Compound; Symmetry; Case; Functional; Result
Ga4In4Se5Te3; No. 6; -; HSE06+D3(BJ); "calculated largest gap near EF 1.160 eV; calculated energy gap between occupied and unoccupied states 1.160 eV"
orthorhombic InO3Y(1 0 0) surface; -; d_slab = 5.8 Å; r²SCAN+rVV10; conduction band minimum below the vacuum level 3.59 eV